cubic strontium fluoride (Fm-3m) was studied in HSE06, where its calculated smallest valence-to-conduction band gap at the same k-point equals 8.925 eV.